SiO₂ (silicon dioxide) (space group P3₁21, No. 152), (0001) surface, α-quartz structure, 16.2 Å slab, cut between atomic planes 0.54 Å apart, with O outermost on both sides, reconstructed in a cell of 4.91 × 8.51 Å, for the Si atom 0.70 Å below the outermost atom
functional: r²SCAN
remark: may depend on the slab's thickness; the slab may have begun to change phase, so it may depend on the thickness
q_Bader: 3.25 e
shortest silicon-oxygen distance: 1.609 Å

isolated Al⁰–W⁰ atom pair, lowest electronic state found, relative to the separated-atom limit
functional: scalar-relativistic MP2
remark: not checked against measurements; lacks spin-orbit coupling, which matters here
pair potential V(r) at r = 1.5 Å: 13.40 eV
pair potential V(r) at r = 1.6 Å: 8.825 eV
pair potential V(r) at r = 1.8 Å: 3.325 eV
pair potential V(r) at r = 2 Å: 0.410 eV
pair potential V(r) at r = 2.2 Å: -1.469 eV
pair potential V(r) at r = 2.4 Å: -2.146 eV

the reaction cyclo[CCCCHCHCH]* → CCHCHCHCC* on Ir(111)
functional: harmonic transition-state theory on r2SCAN+rVV10//rev-vdW-DF2
remark: the same calculation in rev-vdW-DF2 missed its lab check on barriers
log10 of the forward rate constant in s⁻¹ at 200 °C: 3.6
log10 of the forward rate constant in s⁻¹ at 300 °C: 5.3
log10 of the forward rate constant in s⁻¹ at 400 °C: 6.5
log10(k_rev/s⁻¹) at 300 °C: -2.7

charge-compensated Nd-doped tetragonal ZrO₂ (P42/nmc) with Nd on 12.5% of cation sites and vacancies on 3.12% of O sites, fully relaxed, single Zr₂₈Nd₄O₆₂ SQS
functional: DFT-LDA
remark: the same calculation in r2SCAN+rVV10 missed its lab check
direction-averaged clamped-strain static permittivity: 31.7
smallest principal static relative permittivity, strain-clamped: 26.0
ε2^S (static, ε1^S ≤ ε2^S ≤ ε3^S, principal values): 31.4
largest principal static dielectric constant at fixed strain: 37.8

amorphous ternary oxide containing gallium and zinc in a mole ratio of 2 to 1, O atom (bonded to 2 Ga and 1 Zn at 1.85 to 2.05 Å), quenched structure 2, no defects
functional: r²SCAN
remark: such values missed their lab check; a learned potential made the glass
¹⁷O C_Q: 5.00 MHz
electric-field-gradient (EFG) asymmetry η: 0.23

beta-silicon nitride, osmium-for-silicon substitution (OsSi), N↑ − N↓ equivalent to 0 μB at q = -2 and 1 μB at q = -3
functional: HISS
remark: one charge is never the lowest (negative U); the spin is unsure; this method missed its lab check
triple acceptor level (3-/2-) above Ev: 4.67 eV
triple acceptor level (3-/2-) below Ec: 1.96 eV

Ruddlesden-Popper phase Sr₃Ti₂O₇ with 1 Al-for-Ti and 1 Nb-for-Ti substitutions per 2 formula units, lowest arrangement found, stress-free, space group Amm2
functional: HSE06 on r2SCAN+rVV10 geometries
remark: not checked against measurements
theoretical energy band gap: 3.4 eV

HO₂⁺ → H⁺ + O₂ in the gas phase, parent molecule: hydroperoxyl radical
functional: ωB97M-V//ωB97X-D3(BJ)
remark: not checked against measurements
ΔE of dissociation at 0 K: 4.27 eV

an O vacancy near the interface of amorphous ZrO2 on amorphous SiO2, 1.5 Å into the amorphous SiO2 from interface 1, total charge +1, reaction: H in the O vacancy → the vacancy + H on a nearby anion
functional: r2SCAN + transition-state theory with a kT/h prefactor
remark: one path at one site in one model; may include a change elsewhere in the stack; not checked against measurements
order of magnitude, log10(k/s⁻¹), of the forward rate with zero-point vibrational energy correction at 125 °C: -17.9
order of magnitude, log10(k/s⁻¹), of the forward rate with zero-point vibrational energy correction at 400 °C: -5.1
decadic logarithm of the ZPVE-corrected rate constant of the reverse reaction in s⁻¹ at 125 °C: 9.3
decadic logarithm of the ZPVE-corrected rate constant of the reverse reaction in s⁻¹ at 400 °C: 11.0

amorphous InGaZnO₄ quenched at 3 K/ps, O atom (bonded to 1 In, 1 Ga and 1 Zn; 2.71 Å from the defect) at an O vacancy holding one H (charge -1; as H on metal; the missing O was bonded to 1 In and 2 Ga; nearest metals Ga at 1.6 Å, In at 1.6 Å, Ga at 2.2 Å, In at 3.1 Å and Ga at 3.6 Å)
functional: HSE06 on r2SCAN geometries
remark: such values missed their lab check; a learned potential made the glass; metals trap two of the electrons, and in HSE06 such forms are almost never as stable as charge +1
¹⁷O C_Q: 4.49 MHz

monoclinic zirconium oxide, antimony-for-zirconium substitution (SbZr), charge 0, spin 1/2, about C1 symmetry, nucleus: Zr with 7 O at 2.05 to 2.28 Å, 3.89 Å from the atom with the most spin
functional: HSE
remark: this charge is never the stable one; the isotropic part is numerically unsure by about 3 MHz; the isotropic part lacks core polarization
smallest-magnitude principal value of the ⁹¹Zr hyperfine tensor: -4.11 MHz
intermediate-magnitude principal value of the ⁹¹Zr hyperfine tensor: -4.72 MHz
zirconium-91 principal hyperfine coupling (largest in magnitude): -8.66 MHz

the reaction Al(C2H5)(acac)* → Al(acac)* + C2H5* on Al/Ir-terminated IrAl(110), acac: acetylacetonate
functional: r2SCAN+rVV10//rev-vdW-DF2
remark: this method puts whole depositions too far uphill
surface reaction energy ΔE, each adsorbate in its own cell: 0.19 eV

initially bare Si(111), with adatoms and rest atoms (2×2), after adsorbing 1.3 H per nm², 1.53 nm² cell
functional: RPBE//r2SCAN+rVV10
remark: r2SCAN+rVV10 missed its lab check on level shifts
ΔE_vac vs. the unmodified surface (referenced to the potential deep in the slab): -0.05 eV

O(2×2)/Ru(0001) surface with hcp-site O at 1/4 ML coverage, surface Ru atom (bonded to 9 Ru, and to Cl of the adsorbate; 1.2 Å below the adsorbate-free surface's top heavy atom; one of 2 alike) beside reacted PCl3 (split into ClP (on O and Ru) and 2 × Cl (on Ru)), coverage = 0.99/nm2
functional: r2SCAN ΔSCF on r2SCAN+rVV10 geometries
remark: its lab check passed, but had no case like this; other products may be lower
Ru 3d5/2 core-level binding energy relative to EF (calibrated against one experimental peak): 279.54 eV
ΔEB(Ru 3d5/2) relative to the substrate line: -0.45 eV
Ru 3d5/2 CLS in the initial-state approximation, relative to the substrate peak: -0.39 eV
screening component of the substrate-referenced ruthenium 3d5/2 binding-energy shift: -0.06 eV

C-adsorbed bcc Mo(100), 1 C atom per simulation cell, in-plane cell area 159 Å²
functional: r2SCAN + Boltzmann transport
remark: this method missed its lab check; the bare face reconstructs in this cell
diffuse scattering fraction 1 - p (0 for specular scattering): 0.731
resistivity increase due to surface scattering times film thickness, per surface, for thick films: 9.35 μΩ cm nm
per-defect diffuse scattering cross section: 15.4 Å²
ρt (defective) − ρt (clean), scaled to an areal defect density of 1 nm⁻²: 1.97 μΩ cm nm

wurtzite ZnO with 50% Mg on the cation sublattice, (0001) monodomain film, in-plane biaxial strain +2%, a single quasi-random Zn₂₄Mg₂₄O₄₈ configuration
functional: GGA-PBEsol
remark: not checked against measurements
e33 piezoelectric coefficient: 1.99 C m⁻²
e31 piezoelectric coefficient: -0.58 C m⁻²
e15 piezoelectric coefficient: -0.36 C m⁻²
effective piezoelectric stress coefficient e31,f of a clamped film: -2.18 C m⁻²

MgO (space group Fm-3m), Cr on Mg's site, in its lowest form at each charge
functional: DD-r2SCAN
remark: not checked against measurements
donor level (0/+) above Ev: 5.57 eV
pressure dependence of the (+1/0) level above EV, d(ET − EV)/dP: 25 meV/GPa
pressure dependence of the (+1/0) level depth below EC, d(EC − ET)/dP: 40 meV/GPa

bare anatase TiO2(101), C atom (bonded to 3 H and O) of intact adsorbed MeOH, coverage 0.86 per nm²
functional: PBEsol ΔSCF on r2SCAN+rVV10 geometries
binding energy Eb of the carbon 1s level with respect to the vacuum level of the surface without adsorbates (calibrated to one measured line): 292.19 eV

initially bare a-HfO₂ with 2.5 HCl adsorbed per nm², removal of one surface atom as H2O(g), simulation cell with a 1.20 nm² cross-section parallel to the surface
functional: rev-vdW-DF2//r2SCAN+rVV10
remark: not checked against measurements; a rebuilt layer, which a real surface needn't reach; an upper bound; one patch of a glass that a learned potential made
energy cost of removal at the easiest site found, with any ligands abstracted from the surface: 1.29 eV

hydroxylated α-Al2O3(0001), with 15.3 bridging OH per nm², Sn atom (bonded to 4 F, and to 2 O of the surface) of intact adsorbed SnF4, coverage 0.73 per nm²
functional: r2SCAN ΔSCF on r2SCAN+rVV10 geometries
remark: not checked against measurements; at best metastable, as a reacted form is lower; a bond of the surface opens
tin 3d5/2 core-electron binding energy shift (ΔCEBE) from Sn bonded to 4 F in gaseous SnF₄: -4.91 eV
Sn 3d5/2 XPS shift due to initial-state effects, relative to Sn with 4 bonded F neighbors in SnF₄ vapor: -3.41 eV
electronic relaxation part of the tin 3d5/2 XPS shift, referenced to Sn attached to 4 F in SnF₄ vapour: -1.50 eV

wet-chemical oxidation of the Ge-H bond in GeH(GeH₃)F-H (cluster model for Ge) with aqueous PAA (peracetic acid), 1 M etchant, +3 explicit H2O, multi-step oxidation
functional: r2SCAN-D4/SMD//B3LYP-D4
remark: this method missed its lab check; the change with temperature is unreliable; B3LYP-D4 and ωB97M-V disagree, so the saddle may be misplaced; ωB97M-V's barriers for Ge and SiGe are far above those from measured etch rates
log10 k (Eyring, per bond, k in s⁻¹, 80 °C, 1 M etchant): 1.7

gaseous InCl(OCH2CF3), name: chloro(2,2,2-trifluoroethoxo)indium
functional: ωB97M-V//ωB97X-D3(BJ)
remark: not checked against measurements
adiabatic IP: 7.66 eV

TiO₂ (rutile), (101) film strained 50% of the way to the lattice of WO2, space group P1, the ideal rutile cell's axes
functional: DFT-LDA
remark: not checked against measurements; undoped rutile TiO2 comes out much too soft
site-averaged Ti polar displacement δa: 0.000 Å
mean polar displacement Δ_Ti along b: 0.000 Å
polar displacement parallel to c averaged over titanium sites: 0.001 Å
P_ionic from formal oxidation states: 0.2 μC cm⁻²

clean RuAl(110) surface after uptake of 16.0 S atoms/nm², simulation cell with a 1.00 nm² cross-section parallel to the surface
functional: r2SCAN+rVV10
remark: a rebuilt layer, which a real surface needn't reach; r2SCAN+rVV10's magnetism here may be an artefact
mean net Bader charge before modification, lifted surface Al atoms bonded to 3 added S atoms: 1.72 e
mean Bader charge after the modification, lifted surface Al bonded to 3 S of the added atoms: 2.21 e
average length of the intact Al–Ru back bonds before surface modification (lifted surface Al bonded to 3 added S): 2.578 Å
mean intact Al–Ru back-bond length after modification for a raised surface Al atom bound to 3 added S: 2.652 Å